Computed values

## otherwise adsorbate-free Si(001)-(2×1), reaction H* + Cl* → HCl(g) (recombinative desorption) at neighbouring atoms of two dimers in one row (Si-H and Ge-Cl), A = 2.36 nm² per surface cell
r2SCAN+rVV10 results
remark: not checked against measurements; a state with two lone dangling bonds may have a lower, spin-polarized form
E_rxn to fully separated products: 2.15 eV

## bare W(110), O atom (in Cl3MoO; bonded to Mo, and to W of the surface) of the adsorbed product of the step MoOCl4 → MoOCl3* + Cl*, coverage 0.88 per nm²
RPBE ΔSCF on r2SCAN+rVV10 geometries results
remark: its lab check passed, but had no case like this; not fully relaxed in its magnetic state; the product may have lower forms
Fermi-referenced O 1s XPS binding energy calibrated to a single measured peak: 529.99 eV

## regular Si-O bond near the interface of SiO2 on the polar faces of 4H-SiC, 1.7 Å into the amorphous SiO2 from interface 1, the Si face, (0001), of 4H-SiC against SiO2, total charge 0, reaction: Si-O + H2 → Si-H + H-O
r2SCAN + transition-state theory with a kT/h prefactor results
remark: one path at one site in one model; not checked against measurements
log10 of the zero-point-energy-corrected forward reaction frequency in Hz (s⁻¹) at 125 °C: -25.7
log10 of the zero-point-energy-corrected forward reaction frequency in Hz (s⁻¹) at 400 °C: -9.7
log10 of the backward rate constant in s⁻¹, including ZPE correction, at 125 °C: 0.0
log10 of the backward rate constant in s⁻¹, including ZPE correction, at 400 °C: 5.5

## (0001) face of beta-Si3N4 bearing 6.0 NH2 and 6.0 NH species per square nanometre, C atom (in C6O6W; bonded to O and W; one of 5 alike) of reacted W(CO)6 (turned into C6H2NO6W (with NH2 from the slab, on Si)), surface coverage 0.67 nm⁻²
r2SCAN+rVV10 results
remark: other products may be lower
interatomic distance between bonded C and O atoms: 1.15 Å
interatomic distance between bonded C and W atoms: 2.04 Å
height above the topmost non-hydrogen atom of the adsorbate-free surface: 3.8 Å

## OH-terminated amorphous Al2O3 (7.2 OH nm⁻²), reaction O-H* + BuCHCH2 → O-(BuCHCH2·H)* (BuCHCH2 = 1-hexene), 1.11 nm² supercell, gas pressure 10 Pa
transition-state theory on rev-vdW-DF2//r2SCAN+rVV10 results
remark: this method missed its lab check on sticking probabilities; one patch of a glass that a learned potential made; the product can fall back, so it assumes a further step that takes 1 s; the slab has a lower form
base-10 logarithm of the per-site net rate in s⁻¹ at 150 °C, assuming no competing reactions: -10.8
base-10 logarithm of the per-site net rate in s⁻¹ at 250 °C, assuming no competing reactions: -9.2
base-10 logarithm of the per-site net rate in s⁻¹ at 350 °C, assuming no competing reactions: -9.3
base-10 logarithm of the per-site net rate in s⁻¹ at 450 °C, assuming no competing reactions: -10.1

## amorphous InGaZnO4 (cooled at 270 K/ps), O atom (bonded to 1 In and 3 Zn; 3.98 Å from the defect) at an O vacancy holding one H (charge -1; as H on metal; the missing O was bonded to 2 In, 1 Ga and 1 Zn; nearest metals In at 1.9 Å, Ga at 1.9 Å, Zn at 2.0 Å, In at 2.7 Å and Ga at 3.6 Å)
r2SCAN results
remark: such values missed their lab check; a learned potential made the glass; it may ionize in a larger cell; metals trap two of the electrons, and in HSE06 such forms are almost never as stable as charge +1
electric quadrupole coupling constant C_Q of the O-17 nucleus: -2.78 MHz
EFG asymmetry parameter η: 0.51

## H2O(ads) → OH(ads) + H(ads) on Ru(10-15) at an O precoverage of 13.3 nm⁻², in-plane cell area 1.35 nm²
harmonic transition-state theory on optB88-vdW//rev-vdW-DF2 results
remark: the same calculation in rev-vdW-DF2 missed its lab check on clean surfaces' barriers; the barrier may be too high, as the path starts above the reactants' lowest state; the layer rearranges into a higher form than its reference, and a lower one may exist; the search may have missed a lower arrangement of the layer
log10 of the reactive sticking coefficient at 300 °C, neglecting site blocking by the layer: -13.4

## FeAl6 (space group Cmcm, no. 63), r2SCAN-relaxed structure, b < a < c
PBEsol results
average carrier speed at the Fermi level: 4.68 ×10⁵ m/s

## amorphous gallium zinc oxide with an atomic Ga:Zn ratio of 5:1, O atom (bonded to 3 Ga; 2.91 Å from the defect) at an O vacancy holding one H (charge -1; as H on metal; the missing O was bonded to 3 Ga; nearest metals Ga at 1.5 Å, Ga at 1.7 Å, Ga at 1.9 Å, Ga at 3.3 Å and Ga at 3.5 Å)
r2SCAN results
remark: not checked against measurements; a learned potential made the glass; metals trap two of the electrons, and in HSE06 such forms are almost never as stable as charge +1; without the cell's charged background, about 0.2 eV higher per unit of positive charge; with the core hole its sign may differ
initial-state O 1s core-level binding energy shift relative to the O average in the defect-free film: 0.28 eV
O 1s BE shift (initial state only, same atom, defective minus pristine): -0.31 eV

## TiF4(ads) on a-SiO2, OH site density 4.1 /nm², 0.69 intact molecules per nm²
r2SCAN+rVV10 results
remark: one small patch, and a learned potential made the glass; the surface is metastable, as it has a lower form
energy cost of deforming the surface to its adsorbed geometry: 0.52 eV
adsorbate deformation energy: 0.97 eV
interaction energy between the deformed adsorbate and the deformed surface: -2.64 eV
nonlocal dispersion contribution to the adsorption energy: -0.24 eV
ΔZPE_ads: 0.03 eV
largest harmonic wavenumber of the adsorbed species: 752 cm-1

## OH-terminated amorphous HfO2 (6.7 OH nm⁻²), H2 adsorbed on a full inhibitor layer of butylphosphonic acid (bound by BuPO3H2 + OH* → PC4H10O3* + H2O; 3.3 per nm²), 1.19 nm² supercell, gas pressure 10 Pa
transition-state theory on ωB97M-V//r2SCAN+rVV10 results
remark: r2SCAN+rVV10 missed its lab check on layers' densities and losses; one patch of a glass that a learned potential made
log10 of the equilibrium site occupancy (fraction of sites) by the intact molecule at 250 °C, neglecting reactions: -6.5

## SrPtSb (space group P-6m2, no. 187), structure optimized with r2SCAN
r2SCAN + Boltzmann transport with a constant mean free path results
remark: this method missed its lab check; without dispersion, so weakly bound layers or chains may lie too far apart; so anisotropic that a polycrystal's value can lie far from the mean
Hall carrier concentration nH at 295 K (from the magnitude of the mean RH): 1.64 ×10²² cm⁻³
Hall mobility per nm of mean free path at 295 K: 2.33 cm²/(V s)

## gas-phase reaction AuMe3(CO) → AuMe3 + CO
PBE0-D3(BJ) results
R(Au-C_LG) in the reactant, LG = leaving group: 1.972 Å
total Mayer-Wiberg bond order to the leaving ligand: 0.52
k_rel (relaxed force constant) of the bond undergoing dissociation: 202 N/m
sum of Bader atomic charges over the leaving ligand in the reactant: 0.05 e
electronic dissociation energy to frozen fragments: 131 kJ mol⁻¹

## single Ir adatom on a pseudomorphic Cu monolayer on Ir(111)
transition-state theory on PBEsol with r2SCAN+rVV10's prefactor results
remark: not checked against measurements; the added element's arrangement is assumed
hopping rate per path in the easiest direction at 25 °C: 4e+09 s⁻¹
hopping rate per path in the easiest direction at 100 °C: 1.4e+10 s⁻¹
hopping rate per path in the easiest direction at 250 °C: 6.2e+10 s⁻¹

## atomic C on the Ru/Si-terminated CsCl-type RuSi(110) surface, most favorable site, 1.4 C atoms nm⁻²
rev-vdW-DF2 results
ν_min(C) (lowest of 3 modes, fixed host): 343 cm-1
intermediate frequency among the three frozen-host vibrational modes of the carbon atom: 485 cm-1
highest of the three C normal-mode frequencies in a rigid host: 875 cm-1

## O_Si in TaSi2(10-12) (Si-terminated, top-plane site), O displaced from the lattice site after relaxation
r2SCAN+rVV10 on rescaled rev-vdW-DF2 geometries results
remark: the same calculation in rev-vdW-DF2 missed its lab check on pure metals
O-for-Si substitutional energy with μ(O) = E(H2O, gas) − E(H2, gas) and μ(Si) = E(solid Si) per atom: -0.41 eV
impurity segregation energy, E(this site) − E(same site type 4.2 Å deep): -3.11 eV